Simulation summary

At the PBEsol level, Sn4Pb9Si3 (P3m1) shows a density of states within about 0.4 eV of the Fermi level of 0.285 states/eV per atom.
According to rSCAN, Hf3TiAl2C2 (P-3m1) (biaxially strained by +1.5% in the (0001) plane) has a density of states within about 0.4 eV of the Fermi level of 0.308 states/eV per atom.
According to BLYP, MnCoS (P-43m) has a density of states within about 0.4 eV of the Fermi level of 0.768 states/eV per atom, a spin polarisation near the Fermi level of 34.57 % and a largest spin moment on one atom of 3.578 μB.
At the vdW-DF-cx level, VO2(B) (-1% uniaxial strain parallel to [100]) shows a density of states within about 0.4 eV of the Fermi level of 0.417 states/eV per atom, a spin polarisation near the Fermi level of 86.94 % and a largest spin moment on one atom of 1.098 μB.
According to WC, NbMn2Al (Fm-3m) (spins alternating (111) planes) has a density of states within about 0.4 eV of the Fermi level of 1.337 states/eV per atom and a largest spin moment on one atom of 0.000 μB.
At the optB88-vdW level, ScB5N6 (P-6m2) (on the lattice of AlB5N6) shows a density of states within about 0.4 eV of the Fermi level of 0.091 states/eV per atom.
At the r²SCAN level, WTiMo2Te8 (Pmm2) (-0.75% uniaxial strain parallel to [100]) shows a density of states within about 0.4 eV of the Fermi level of 0.391 states/eV per atom.
According to PBEsol, Ag5Pb2O6 (P-31m) has a density of states within about 0.4 eV of the Fermi level of 0.110 states/eV per atom.
According to optB88-vdW, RuCo2PdSi8 (Pmmm) has a density of states within about 0.4 eV of the Fermi level of 0.324 states/eV per atom.
According to SCAN, HfZr2NbS8 (Pmm2) has a density of states within about 0.4 eV of the Fermi level of 0.200 states/eV per atom.
According to WC, CoPd3Si8 (Cmmm) has a density of states within about 0.4 eV of the Fermi level of 0.272 states/eV per atom.
According to LDA, NbMo7N8 (P3m1) (-3% uniaxial strain along [0001]) has a density of states within about 0.4 eV of the Fermi level of 0.425 states/eV per atom.